Within HISS, a hafnium substitutional on copper (HfCu) in Pt₇Cu (Fm-3m) (site fraction 1/4) (remark: doubtful) is found to have an electronic DOS in a window of about ±0.4 eV centered on the Fermi energy of 0.745 states/eV per atom.